Simulation summary

| compound | symmetry | system | functional | remark | result |
|---|---|---|---|---|---|
| gaseous As(tBu)Cl2⁺ | - | doublet, cation of: (tert-butyl)dichloroarsine | ωB97X-D3(BJ) | - | center–ligand internuclear distance R(As–C) 2.094 Å; center–ligand internuclear distance R(As–Cl) 2.093 Å; carbon–arsenic–chlorine angle 108 °; bond angle ∠(Cl–As–Cl) 104 ° |
| H-covered Si(001)-2×1, with one C atom just under the site | - | reaction Ge2H6(g) + H* → GeH3* + GeH4(g) (exchange with a surface group; the molecule's Ge atom gives one of its own H atoms to the leaving group, and takes the surface's) at a surface Si atom, 2.36 nm² cell | transition-state theory on r2SCAN+rVV10 | not checked against measurements | log10 of the reaction rate per free site in s⁻¹ from the gas at 1 Torr and 400 °C -6.5; log10 of the reaction rate per free site in s⁻¹ from the gas at 1 Torr and 600 °C -4.2; log10 of the reaction rate per free site in s⁻¹ from the gas at 1 Torr and 800 °C -2.8; log10 of the reaction rate per free site in s⁻¹ from the gas at 1 Torr and 1000 °C -1.7; log₁₀ of the first-order rate constant for reaction from the adsorbed state, in s⁻¹, at 400 °C 2.2; log₁₀ of the first-order rate constant for reaction from the adsorbed state, in s⁻¹, at 600 °C 4.9 |
| pseudomorphic Ir monolayer on Ru(0001) | - | - | RPBE | the added element's arrangement is assumed | work function φ 5.24 eV |
| RhAl(110) (Al/Rh termination) with an N,N'-dimethylacetamidinate adlayer | - | 1.77 nm² cell, Me-amd: N,N'-dimethylacetamidinate | rev-vdW-DF2 | not checked against measurements; a forced packing, past saturation | average formation energy per adsorbate at a coverage of 4.5 nm⁻², relative to gas-phase CH₄, NH₃ and H₂ 4.27 eV |
| ZnO | - | Cu–F defect pair (Cu_{Zn}–F_{O}), charge +1, spin 1/2, about Cs symmetry, nucleus: Zn with 4 O at 1.96 to 1.97 Å, 3.32 Å from the atom with the most spin, mean of 2 alike | DD-PBE0 on HSE06 geometries | the isotropic part lacks core polarization | isotropic part of the zinc-67 hyperfine coupling -1.30 MHz; axial component (A∥ − A_iso)/2 of the ⁶⁷Zn hyperfine tensor 0.25 MHz |
| Lu- and Ta-codoped o-HfO₂ (Pca2₁), Lu at 3.12% and Ta at 3.12% of the cation sublattice | - | stress-free, one quasi-random Hf30LuTaO64 cell, single domain, axis 1 the long one and 3 along the polarization as counted from fluorite | DFT-r2SCAN | not checked against measurements | piezoelectric charge coefficient (d33) -1.5 pm/V; piezoelectric charge coefficient (d31) -4.0 pm/V; piezoelectric charge coefficient (d32) -1.7 pm/V; piezoelectric charge coefficient (d15) -3.3 pm/V; piezoelectric charge coefficient (d24) 6.7 pm/V; piezoelectric strain coefficient d33,f of a laterally clamped film, along c -3.16 pm/V |
| aqueous conversion of [Hf(NH3)(OH)2(H2O)5]²⁺ (dodecahedral, singlet) to [Hf(NH3)(OH)2(H2O)4]²⁺ (pentagonal bipyramidal, singlet) | - | balanced by liquid water | ωB97M-V/SMD//B3LYP-D4 with no outer waters | not checked against measurements | standard-state Gibbs free energy change (25 °C) -14.1 kJ mol⁻¹ |
| H⁺ release from aqueous [Fe(C₆H₄O₂)(H₂O)₄]⁺ to form dissolved [Fe(C₆H₄O₂)(OH)(H₂O)₃] | - | ligand, in any protonation state: catecholate | r2SCAN-D4/SMD//B3LYP-D4 with no outer waters and a literature proton hydration energy | the same calculation in ωB97M-V/SMD missed its lab check; the method's mean absolute error on like measurements is 4.0 log units; a ligand is largely a radical, so the oxidation state is only formal | −log K_a at 25 °C 4.8 |
| amorphous InGaZnO_x (In/Ga/Zn molar ratio 5/1/6) | - | O atom (bonded to 3 In and 1 Zn at 1.95 to 2.30 Å), defect-free, quenched sample 1 | r2SCAN with semicore states | such values missed their lab check; a learned potential made the glass | ¹⁷O quadrupolar coupling constant C_Q 2.86 MHz |
| β-phase Si₃N₄ (0001) surface functionalized with NH₂ at 6.0 groups/nm² and NH at 6.0 groups/nm² | - | etch step (*N)2(*NH)Si(SH) + HF(g) + H2O(g) → (*N)2(*NH)SiF + H2O(g) + H2S(g) (HF replacing SH, with H2O as the proton's relay), 1.50 nm² cell | r2SCAN+rVV10 | charges from the smooth valence density | transition-state Bader charge q of the reacting silicon atom 3.02 e; transition-state Bader charge q of the reacting sulfur atom 0.05 e; transition-state Bader charge q of the reacting fluorine atom -0.84 e; transition-state Bader charge q of the reacting oxygen atom -1.30 e |
| the gas-phase dissociation RhCl2Br⁻ → RhClBr + Cl⁻ | - | - | ωB97M-V//ωB97X-D3(BJ) | not checked against measurements; a ground state's spin is unsure | 0 K dissociation energy 2.67 eV |
| amorphous InGaZnO_x (In/Ga/Zn molar ratio 5/1/3) | - | In atom (bonded to 5 O; 3.78 Å from the defect) at interstitial H (charge -1; as H on metal; nearest metals In at 1.9 Å, In at 2.1 Å, Ga at 2.2 Å, Zn at 3.0 Å and Zn at 3.1 Å) | HSE06 on r2SCAN geometries | such values missed their lab check, which had only other elements; a learned potential made the glass; usually not the lowest form at this charge | ¹¹⁵In NQCC (C_Q) 242 MHz |
| gaseous GeH2Br2⁻ | - | doublet, anion of: dibromogermane | ωB97X-D3(BJ) | - | Hirshfeld atomic charge of Ge 0.06 e; Hirshfeld charge q(H) per atom -0.10 e; Hirshfeld charge q(Br) per atom -0.43 e; Hirshfeld spin population on the Ge atom 0.54; Hirshfeld ρ_s per H atom 0.04; Hirshfeld ρ_s per Br atom 0.19 |
| Sc₃PbC | Pm-3m, no. 221 | r2SCAN structure | LAK | - | specific Sharvin conductance, (001) plane 0.401 ×10¹⁵ S/m²; specific Sharvin conductance, (110) plane 0.364 ×10¹⁵ S/m²; specific Sharvin conductance, (111) plane 0.363 ×10¹⁵ S/m² |
| aqueous etching reaction in which HF acts with ethanoic acid to split the Si–N bond of Si(NH₂)₃-NH₂ (a model cluster for Si3N4) | - | 3 further explicit waters, etchant at 1 mol/L, its parts already together, associative path | ωB97M-V/SMD//B3LYP-D4 | this method missed its lab check; the change with temperature is unreliable; ωB97M-V's Si-N barriers are far below those from measured etch rates | Gibbs energy of activation at 80 °C taken as the largest increase from the reactants or any preceding minimum on or off the reaction path 41.2 kJ mol⁻¹; log10(k_Eyring/s⁻¹) per bond at 80 °C with 1 mol/L pre-associated etchant 6.8 |
| gas-phase reaction GaMe2(NiPr2) → GaMe2(NHiPr) + propene | - | - | ωB97M(2)//PBE0-D3(BJ) | not checked against measurements | single-step barrier height in enthalpy at 298 K 277.0 kJ mol⁻¹ |
| initially bare Cu(110), after adsorbing 11.2 S per nm² | - | 0.72 nm² cell | r2SCAN+rVV10 | a rebuilt layer, which a real surface needn't reach; from a provisional projection | S-Cu ICOHP (avg.), added S attached to 4 Cu -2.05 eV; mean sulfur–copper bond order (ICOBI) for added sulfur bound to 4 Cu 0.30 |
| Ir(111), with a quarter layer of O in fcc hollows (2×2) | - | Cl atom (bonded to Al; one of 2 alike) of intact adsorbed AlCl3, coverage 0.98 per nm² | RPBE ΔSCF on r2SCAN+rVV10 geometries | its lab check passed, but had no case like this | Cl 2p3/2 core-level binding energy (CLBE, Fermi-level reference, aligned to one measured peak) 198.38 eV |
| gas-phase dissociative electron attachment e⁻ + Ti(CH2SiMe3)Cl3 → Ti(CH2SiMe3)Cl2 + Cl⁻ | - | - | B2GP-PLYP-D3(BJ)//ωB97X-D3(BJ) | not checked against measurements | thermochemical reaction threshold ΔE(0 K) 0.87 eV |
| hydrogen interstitial at the Σ5 (210)[001] symmetric tilt GB in RuAl (CsCl structure type) | - | one solute atom per 1.19 nm² | DFT-PBEsol | not checked against measurements | Rice-Wang ΔW_sep per solute, no solute migration to a better surface site after cleavage (< 0 embrittling) -0.59 eV |
| a free-standing (100) film of 6 cation layers cut from brookite (Pbca) TiO2 | - | indexed on a 9.2 × 5.4 × 5.1 Å cell, with 3 HF taken up on each face per 28 Å² cell | r2SCAN+rVV10 | not checked against measurements | mean cation–OH bond distance for 2-fold coordinated OH at the surface 1.94 Å; mean Bader charge q_B of surface OH species shared by 2 metal centres -0.55 e; average Bader charge of surface H₂O not bonded to any cation 0.08 e |
| hydroxylated α-cristobalite SiO₂(101) (single silanols, 4.9 OH/nm²) | - | C atom (in C6H17N2OZr; bonded to 3 H and N; C-N 1.44 Å) of the adsorbed product of the step O-Zr(NEtMe)3* + H2O → O-Zr(NEtMe)2(OH)* + HNEtMe (earlier: Zr(NEtMe)4 binds at O-H and loses NEtMe as HNEtMe), coverage 0.61 per nm² | r2SCAN ΔSCF on r2SCAN+rVV10 geometries | its lab check passed, but had no case like this; the product may have lower forms | carbon 1s ionisation energy referred to the adsorbate-free surface's vacuum level after calibration against a single measured line 290.69 eV |
| ceria (CeO₂) | Fm-3m, no. 225 | Si at the Ce position, with the pure elements as reservoirs | rev-vdW-DF2 with HSE06 band edges | not checked against measurements | ΔH_f (E_F = E_VBM + E_g/2) 4.84 eV; defect charge state q (E_F at midgap) 0.00 e |
| zinc blende CdS | F-43m, no. 216 | O in an interstitial position | DD-RSH-CAM | a lower state may be missing; this method missed its lab check | (0/1+) level relative to the valence band maximum 1.08 eV; donor ionization energy (0/1+) 1.60 eV |